Task: estimate the DFT-PBEsol result for the (11-20) face of Hg₃STe₂ (space group P3m1) (8.9 Å thick) (remark: doubtful: the cells may differ in a second way, such as a distortion that only some of them made, so their differences needn't come from the stated change).
Answer: ionization potential 5.07 eV